Calculations on a substitutional Mo impurity at the Al site (Mo_Al) in alpha-Al₂O₃ (space group R3̄c) (charge state +3) with HSE06 yield a Mo–O distance to the 3 nearest O neighbors of 1.80 Å, a stretching force constant between molybdenum and each of its 3 nearest oxygen atoms of 22.2 eV/Å², a Mo–O distance (4th to 6th nearest O atoms) of 1.99 Å and a bond-stretching force constant k between Mo and its 4th through 6th closest O atoms of 6.3 eV/Å².
Calculations on Mo on In's site in bixbyite In2O3 (space group Ia-3) (C2-symmetric In site, charge +3) with PBEsol yield a Mo–O distance to the 4 nearest O neighbors of 1.85 Å, a stretching force constant between molybdenum and each of its 4 nearest oxygen atoms of 14.7 eV/Å², a Mo–O distance (5th to 6th nearest O atoms) of 2.18 Å and a bond-stretching force constant k between Mo and its 5th through 6th closest O atoms of 0.5 eV/Å².
Calculations on Mo on Sn's site in rutile SnO2 (space group P42/mnm) (charge +2) with PBEsol yield a Mo–O distance to the 4 nearest O neighbors of 1.92 Å, a stretching force constant between molybdenum and each of its 4 nearest oxygen atoms of 7.5 eV/Å², a Mo–O distance (5th to 6th nearest O atoms) of 1.96 Å and a bond-stretching force constant k between Mo and its 5th through 6th closest O atoms of 4.7 eV/Å².